{"compound": "PuLiCsCl5", "space_group": "C2/c", "method": "r2SCAN+rVV10", "electron effective mass along [001] [m_0]": 6.3}
{"compound": "MnKBr2Cl", "space_group": "P4/mmm", "method": "r2SCAN+U+rVV10", "ab-plane effective electron mass [m_0]": 0.32, "electron effective mass along [001] [m_0]": 0.40}
{"compound": "HoLa2K3Te6", "space_group": "C2/m", "method": "r2SCAN+rVV10", "electron mass 2° off the ab-plane normal [m_0]": 0.70, "effective mass of electrons in the plane perpendicular to that direction [m_0]": 0.52}
{"compound": "H2SeBr6", "space_group": "C2/c", "method": "r2SCAN+rVV10", "electron mass 4° off the c-axis [m_0]": 2.6, "electron eff. mass (4° off the (100) normal) [m_0]": 5.7, "electron effective mass along [010] [m_0]": 11}
{"compound": "BiAcCa2O6", "space_group": "R3", "method": "r²SCAN", "ab-plane effective electron mass [m_0]": 0.68, "electron effective mass along [001] [m_0]": 0.85}
{"compound": "Cu3Sc2(SeO3)6", "space_group": "P21/c", "method": "r²SCAN", "electron mass 3° off the ab-plane normal [m_0]": 18}
{"compound": "HgI2Cl", "space_group": "P1", "method": "r2SCAN+rVV10", "electron m* at 21° relative to [1−11] [m_0]": 0.62, "electron m* at 19° relative to [11−1] [m_0]": 3.0, "electron mass 19° off the c-axis [m_0]": 5.8}
{"compound": "LaZnSbO", "space_group": "R-3m", "method": "r²SCAN", "ab-plane effective electron mass [m_0]": 0.92, "electron effective mass along [001] [m_0]": 0.52}
{"compound": "Tb4N2Te3", "space_group": "Pnna", "method": "r2SCAN+rVV10", "electron effective mass along the a axis [m_0]": 0.81, "electron effective mass along [001] [m_0]": 1.3, "electron effective mass along [010] [m_0]": 1.9}
{"compound": "PdAs2F12", "space_group": "P-1", "method": "r2SCAN+rVV10", "electron effective mass along the a axis [m_0]": 9.3}
{"compound": "TlKTeO3", "space_group": "P-3", "method": "r²SCAN", "ab-plane effective electron mass [m_0]": 1.0, "electron effective mass along [001] [m_0]": 0.80}
{"compound": "C6H12O4·H2O", "space_group": "C2", "method": "r2SCAN+rVV10", "electron eff. mass (20° off the (100) normal) [m_0]": 1.3, "electron effective mass along [010] [m_0]": 4.5, "electron mass 20° off the c-axis [m_0]": 6.5}
{"compound": "Rb2Pt(CN)4 (rubidium tetracyanoplatinate)", "space_group": "Imma", "method": "r²SCAN", "electron effective mass along the a axis [m_0]": 0.33, "electron effective mass along [010] [m_0]": 1.6, "electron effective mass along [001] [m_0]": 1.8}
{"compound": "SnPuNaCl6", "space_group": "P-31c", "method": "r2SCAN+rVV10", "ab-plane effective electron mass [m_0]": 24, "electron effective mass along [001] [m_0]": 35}
{"compound": "Fe2Sr2O5", "space_group": "Pbam", "method": "r2SCAN+U", "electron effective mass along [010] [m_0]": 5.2, "electron effective mass along [001] [m_0]": 5.4, "electron effective mass along the a axis [m_0]": 7.4}
{"compound": "Sm(SO4)(OH) (samarium hydroxide sulfate)", "space_group": "P21/c", "method": "r²SCAN", "electron m* at 4° relative to [101] [m_0]": 1.4, "effective electron mass at 21° to the a direction [m_0]": 2.3, "electron effective mass along [010] [m_0]": 7.0}
{"compound": "Cd2AgCs3Br8", "space_group": "P-3m1", "method": "r2SCAN+rVV10", "ab-plane effective electron mass [m_0]": 0.31, "electron effective mass along [001] [m_0]": 0.58}
{"compound": "KAsO3 (potassium metaarsenate)", "space_group": "P-1", "method": "r²SCAN", "electron m* at 26° relative to [1−10] [m_0]": 0.60, "electron mass 13° off the c-axis [m_0]": 0.61, "electron m* at 18° relative to [110] [m_0]": 0.73}
{"compound": "MnAcO2S", "space_group": "Cmcm", "method": "r²SCAN", "electron effective mass along [001] [m_0]": 1.1, "electron effective mass along the a axis [m_0]": 5.6, "electron effective mass along [010] [m_0]": 32}
{"compound": "Rb2Li2ThO4", "space_group": "C2/m", "method": "r²SCAN", "electron mass 12° off the c-axis [m_0]": 0.45, "electron effective mass along [010] [m_0]": 0.51, "electron eff. mass (12° off the (100) normal) [m_0]": 0.56}
{"compound": "Bi2Ba2S5", "space_group": "C2/m", "method": "r2SCAN+rVV10", "electron eff. mass (9° off the (100) normal) [m_0]": 0.18, "electron mass 9° off the c-axis [m_0]": 0.73, "electron effective mass along [010] [m_0]": 2.4}
{"compound": "aluminum phosphate-31", "method": "r²SCAN", "ab-plane effective electron mass [m_0]": 0.64, "electron effective mass along [001] [m_0]": 0.58}
{"compound": "V5Ti3MgO16", "space_group": "P1", "method": "r2SCAN+U", "m_e* at 10° from b [m_0]": 2.4, "electron eff. mass (10° off the (100) normal) [m_0]": 6.2}
{"compound": "BaSc2Se4", "space_group": "Pnma", "method": "r2SCAN+rVV10", "electron effective mass along [010] [m_0]": 0.31, "electron effective mass along [001] [m_0]": 0.84, "electron effective mass along the a axis [m_0]": 1.4}
{"compound": "FeGeS", "space_group": "P21/c", "method": "r²SCAN", "effective electron mass at 6° to the a direction [m_0]": 1.2, "electron mass 6° off the ab-plane normal [m_0]": 1.2, "electron effective mass along [010] [m_0]": 3.3}
{"compound": "NaCuSO4F", "space_group": "C2/c", "method": "r²SCAN", "electron mass 2° off the c-axis [m_0]": 16, "electron effective mass along [010] [m_0]": 49}
{"compound": "C8H10Cd2N4O10S", "space_group": "P-1", "method": "r2SCAN+rVV10", "effective electron mass at 2° to the a direction [m_0]": 3.2, "electron mass 15° off the ab-plane normal [m_0]": 16, "m_e* at 18° from the (010) plane normal [m_0]": 27}
{"compound": "SrTl2Te2", "space_group": "R-3m", "method": "r2SCAN+rVV10", "ab-plane effective electron mass [m_0]": 0.31, "electron effective mass along [001] [m_0]": 0.44}
{"compound": "Ag(XeF2)2(PF6)", "space_group": "I4/mcm", "method": "r2SCAN+rVV10", "ab-plane effective electron mass [m_0]": 1.6, "electron effective mass along [001] [m_0]": 3.1}
{"compound": "CuAgAsO4", "space_group": "I-4", "method": "r²SCAN", "ab-plane effective electron mass [m_0]": 6.8, "electron effective mass along [001] [m_0]": 8.9}
{"compound": "WMg3O6", "space_group": "R-3", "method": "r²SCAN", "ab-plane effective electron mass [m_0]": 4.8, "electron effective mass along [001] [m_0]": 3.2}
{"compound": "SnHgMgS4", "space_group": "Imma", "method": "r²SCAN", "electron effective mass along the a axis [m_0]": 0.13, "electron effective mass along [001] [m_0]": 0.13, "electron effective mass along [010] [m_0]": 0.17}